[a study of an altermagnet's splitting in HSE06 (with r2SCAN+rVV10's k-mesh correction)] KTcF4 (space group P21/c): average altermagnetic spin splitting (HSE06) = 0.029 eV
[a test of r2SCAN+U's magnetic order (no splitting calculated)] Li3NiCoMnO6 (space group C2): average altermagnetic spin splitting (HSE06) = 0.000 eV
[a test of r2SCAN+rVV10's magnetic order (no splitting calculated)] Mn2CrTe3 (space group P63/mcm): average altermagnetic spin splitting (HSE06) = 0.000 eV
[a test of r2SCAN+U's magnetic order (no splitting calculated)] BeFeCl5 (space group C2/c): average altermagnetic spin splitting (HSE06) = 0.000 eV